First-principles data

1. Y3Zn4Ga4 [C2/m, monoclinic], neutral interstitial O, 33 atoms per supercell: HSE06 average DOS within approximately ±0.4 eV of the Fermi level 0.191 states/eV per atom
2. LaZnSi [P-6m2, hexagonal], Li atom occupying a Zn lattice site, 1/8 substitution: HSE06 average DOS within approximately ±0.4 eV of the Fermi level 0.510 states/eV per atom
3. Co13Ga3 [Amm2], Si substituting for Ga (next to 11 Co and 1 Ga), 1 in 6: GGA-PBEsol average DOS within approximately ±0.4 eV of the Fermi level 1.138 states/eV per atom, DOS spin polarization near EF -51.83 %, net spin magnetization integrated over the cell 33.86 μ_B, maximum atom-resolved spin moment 1.714 μ_B
4. V3Cr [P4/mmm, tetragonal]: vdW-DF3-opt2 average DOS within approximately ±0.4 eV of the Fermi level 1.382 states/eV per atom
5. TiIr6Rh [Fm-3m, cubic], Au atom occupying a Rh lattice site, 1/4 substitution: HISS average DOS within approximately ±0.4 eV of the Fermi level 0.551 states/eV per atom
6. Y4SiSeS2 [P2/m]: HSE06 average DOS within approximately ±0.4 eV of the Fermi level 0.282 states/eV per atom, polycrystalline shear modulus in the Voigt-Reuss-Hill approximation 54.88 GPa, Young's modulus (Voigt–Reuss–Hill average) 135.0 GPa, Hill-averaged Poisson ratio 0.230
7. Pd5AgSi [P4/mmm, tetragonal], Cd atom occupying an Ag lattice site, 1/4 substitution: rev-vdW-DF2 average DOS within approximately ±0.4 eV of the Fermi level 0.537 states/eV per atom
8. D022 NbPd3 [I4/mmm], Li substituting for Pd (site 1 of 2), 3.7% Li: HSE12s average DOS within approximately ±0.4 eV of the Fermi level 0.383 states/eV per atom
9. LiPdH [P4/mmm, tetragonal], neutral vacant Li site, 48 atoms per supercell: HSE06 average DOS within approximately ±0.4 eV of the Fermi level 0.107 states/eV per atom
10. A15 triniobium aluminide, Li atom occupying an Al lattice site, 6.25% Li doping: HSE12s (remark: doubtful: the cells may differ in a second way, such as a distortion that only some of them made, so their differences needn't come from the stated change) average DOS within approximately ±0.4 eV of the Fermi level 0.956 states/eV per atom
11. Zr5Te4 [I4/m, tetragonal], In atom occupying a Zr lattice site (12-fold site), 1/15 substitution: HSE06 average DOS within approximately ±0.4 eV of the Fermi level 0.435 states/eV per atom
12. VPd11 [Cmmm, orthorhombic]: r2SCAN+SOC average DOS within approximately ±0.4 eV of the Fermi level 1.115 states/eV per atom